{"compound": "ordered Mg0.5Hg0.5Se0.75S0.25", "space_group": "Fmm2, no. 42", "method": "PET-OMat-S+D3(BJ) (machine-learned potential)", "polycrystalline transverse sound velocity [km s⁻¹]": 1.569, "ΘD (elastic) [K]": 176.4}
{"compound": "ZrSnGeSi3N8", "space_group": "Pm", "method": "MACE-MPA-0 (machine-learned potential)", "polycrystalline transverse sound velocity [km s⁻¹]": 3.085, "ΘD (elastic) [K]": 440.4}
{"compound": "PbSrS2O6", "space_group": "Pm, no. 6", "method": "SevenNet-l3i5 (machine-learned potential)", "polycrystalline transverse sound velocity [km s⁻¹]": 2.067, "ΘD (elastic) [K]": 276.8}
{"compound": "ordered Mg0.5Cd0.5In2O4", "space_group": "F-43m, no. 216", "method": "SevenNet-0+D3(BJ) (machine-learned potential)", "polycrystalline transverse sound velocity [km s⁻¹]": 2.581, "ΘD (elastic) [K]": 361.8}
{"compound": "Ga2AsBr", "space_group": "Pmn21, no. 31", "method": "GGA-PBEsol", "polycrystalline transverse sound velocity [km s⁻¹]": 1.459, "ΘD (elastic) [K]": 161.0}
{"compound": "RuZrTi2O8", "space_group": "Immm, no. 71", "method": "SevenNet-0 (machine-learned potential)", "polycrystalline transverse sound velocity [km s⁻¹]": 3.751, "ΘD (elastic) [K]": 556.7}
{"compound": "Nb3BC", "space_group": "Pmc21, no. 26", "method": "PET-OMAD-S (machine-learned potential)", "polycrystalline transverse sound velocity [km s⁻¹]": 4.310, "ΘD (elastic) [K]": 621.7}
{"compound": "Co3SrBa2O6", "space_group": "C2, no. 5", "method": "rigid-ion Morse (force field)", "polycrystalline transverse sound velocity [km s⁻¹]": 2.229, "ΘD (elastic) [K]": 291.7}
{"compound": "WTa3Ge4Si4", "space_group": "Cm, no. 8", "method": "MACE-MPA-0 (machine-learned potential)", "polycrystalline transverse sound velocity [km s⁻¹]": 3.344, "ΘD (elastic) [K]": 445.4}
{"compound": "ordered CsAl0.5Ga0.5S2", "space_group": "C2, no. 5", "method": "r2SCAN meta-GGA", "polycrystalline transverse sound velocity [km s⁻¹]": 1.604, "ΘD (elastic) [K]": 168.9}
{"compound": "Sr2PbBaHF7", "space_group": "Pm", "method": "SevenNet-0 (machine-learned potential)", "polycrystalline transverse sound velocity [km s⁻¹]": 2.168, "ΘD (elastic) [K]": 275.0}
{"compound": "ordered Sc0.6Al0.1Ga0.3N", "space_group": "Amm2, no. 38", "method": "PET-OMAD-S (machine-learned potential)", "polycrystalline transverse sound velocity [km s⁻¹]": 5.464, "ΘD (elastic) [K]": 821.6}
{"compound": "CsRbNa4B2O6", "space_group": "Pmm2", "method": "GGA-PBE", "polycrystalline transverse sound velocity [km s⁻¹]": 2.443, "ΘD (elastic) [K]": 332.1}
{"compound": "AgCu3O2", "space_group": "R-3m, no. 166", "method": "GGA-PBE", "polycrystalline transverse sound velocity [km s⁻¹]": 1.257, "ΘD (elastic) [K]": 173.4}
{"compound": "Zr4Ca4S11O", "space_group": "P1, no. 1", "method": "SevenNet-l3i5 (machine-learned potential)", "polycrystalline transverse sound velocity [km s⁻¹]": 3.001, "ΘD (elastic) [K]": 356.8}
{"compound": "Sn2NiCo2S2", "space_group": "C2/m, no. 12", "method": "SevenNet-l3i5 (machine-learned potential)", "polycrystalline transverse sound velocity [km s⁻¹]": 2.033, "ΘD (elastic) [K]": 269.3}
{"compound": "Al6NiRh3RuIr", "space_group": "Fmmm, no. 69", "method": "SevenNet-l3i5 (machine-learned potential)", "polycrystalline transverse sound velocity [km s⁻¹]": 2.576, "ΘD (elastic) [K]": 364.1}
{"compound": "In8TeSeS6", "space_group": "Cm", "method": "PET-OMAD-S (machine-learned potential)", "remark": "doubtful: it relaxed to a cell whose proportions differ from the given one's by over 8%", "polycrystalline transverse sound velocity [km s⁻¹]": 1.763, "ΘD (elastic) [K]": 200.3}
{"compound": "Na2H6SeSO10", "space_group": "P1, no. 1", "method": "GGA-PBEsol", "polycrystalline transverse sound velocity [km s⁻¹]": 2.245, "ΘD (elastic) [K]": 333.2}
{"compound": "Pd3Ru", "space_group": "Pm-3m, no. 221", "method": "PET-OMAD-S (machine-learned potential)", "polycrystalline transverse sound velocity [km s⁻¹]": 2.841, "ΘD (elastic) [K]": 390.6}
{"compound": "Bi3TlK2S6", "space_group": "C2/m, no. 12", "method": "MACE-MPA-0 (machine-learned potential)", "polycrystalline transverse sound velocity [km s⁻¹]": 1.922, "ΘD (elastic) [K]": 209.7}
{"compound": "ordered Ta1.5Nb1.5CN2", "space_group": "C2, no. 5", "method": "PET-OMat-S (machine-learned potential)", "polycrystalline transverse sound velocity [km s⁻¹]": 3.863, "ΘD (elastic) [K]": 561.2}
{"compound": "ordered Al0.5In0.5GaZnO4", "space_group": "C2/m, no. 12", "method": "r2SCAN+D4", "polycrystalline transverse sound velocity [km s⁻¹]": 3.770, "ΘD (elastic) [K]": 571.1}
{"compound": "ordered Hf0.5Zr2.5N2", "space_group": "Pm, no. 6", "method": "PET-MAD-S 1.6 (machine-learned potential)", "polycrystalline transverse sound velocity [km s⁻¹]": 3.480, "ΘD (elastic) [K]": 469.0}
{"compound": "In4Al2P3As3", "space_group": "Cm", "method": "PET-OMat-S+D3(BJ) (machine-learned potential)", "polycrystalline transverse sound velocity [km s⁻¹]": 2.608, "ΘD (elastic) [K]": 296.3}
{"compound": "Ga6P3Sb2As", "space_group": "Pm, no. 6", "method": "GGA-PBEsol", "polycrystalline transverse sound velocity [km s⁻¹]": 2.904, "ΘD (elastic) [K]": 336.8}
{"compound": "ordered ScIn0.5Ga0.5O3", "space_group": "R3, no. 146", "method": "GGA-PBEsol", "polycrystalline transverse sound velocity [km s⁻¹]": 3.764, "ΘD (elastic) [K]": 558.5}
{"compound": "SrCaPd2In", "space_group": "Cc", "method": "SevenNet-0 (machine-learned potential)", "polycrystalline transverse sound velocity [km s⁻¹]": 1.502, "ΘD (elastic) [K]": 172.6}
{"compound": "ordered Ba0.5Ca0.5Pd2As2", "space_group": "I4/mmm, no. 139", "method": "MACE-MPA-0 (machine-learned potential)", "polycrystalline transverse sound velocity [km s⁻¹]": 1.854, "ΘD (elastic) [K]": 223.8}
{"compound": "Zn5HgTe6", "space_group": "Cm, no. 8", "method": "GGA-PBEsol", "polycrystalline transverse sound velocity [km s⁻¹]": 1.892, "ΘD (elastic) [K]": 205.5}
{"compound": "Si7C", "space_group": "P-43m", "method": "MEAM (force field)", "polycrystalline transverse sound velocity [km s⁻¹]": 5.174, "ΘD (elastic) [K]": 657.3}
{"compound": "ordered Cd0.25Mg0.5Zn0.25Se", "space_group": "P-42m, no. 111", "method": "WC", "polycrystalline transverse sound velocity [km s⁻¹]": 1.940, "ΘD (elastic) [K]": 218.6}